Simulation summary

Si(100)-(2×1)-H with singly H-terminated dimer atoms, reaction Si-H* + AlMe3 → Si-AlMe2* + CH4 (ligand exchange on a hydrogen-ended surface), 1.18 nm² simulation cell by r2SCAN+rVV10 (remark: not checked against measurements) → ΔE_ads before reaction (negative if bound) -0.49 eV, ΔE_rxn from the separated reactants to the separated products -0.70 eV, energy of the adsorbed products relative to the separated reactants, before desorption -0.90 eV, desorption energy of the volatile product 0.20 eV
α-cristobalite SiO2(101) with 4.9 single silanols per nm², reaction O-Sn(NMe2)3* + H2O → O-Sn(NMe2)2(OH)* + HNMe2 (co-reactant's ligand exchange; following O-H* + Sn(NMe2)4 → O-Sn(NMe2)3* + HNMe2; the grafted Sn is bonded to one O of the surface), 1.63 nm² cell by HSE06-D3(BJ)//r2SCAN+rVV10 (remark: not checked against measurements) → ΔE_ads before reaction (negative if bound) -0.73 eV, ΔE_rxn from the separated reactants to the separated products -0.04 eV, ΔE_rxn from the separated reactants to the separated products, at the most favourable site found -0.24 eV, energy of the adsorbed products relative to the separated reactants, before desorption -0.68 eV, desorption energy of the volatile product 0.64 eV